Computed values

formula; space group; functional; polycrystalline shear modulus in the Voigt-Reuss-Hill approximation [GPa]; VRH-averaged elastic modulus E [GPa]
InGaAlN3; Cm; PET-OMat-S (machine-learned potential); 87.72; 221.4